{"compound": "orthorhombic LaYTe3 (lanthanum yttrium telluride)", "space_group": "Cmcm, #63", "method": "r2SCAN+rVV10", "mean La Bader volume [Å^3]": 23.6, "mean Y Bader volume [Å^3]": 16.2, "mean Te Bader volume [Å^3]": 42.8}